DFT results

Task: estimate the PW91 result for a neutral Cu-site vacancy in tetragonal RhCuAl$_{4}$ (I422) (cell size N$_{atoms}$ = 24).
Answer: electronic DOS in a window of about ±0.4 eV centered on the Fermi energy 0.443 states/eV per atom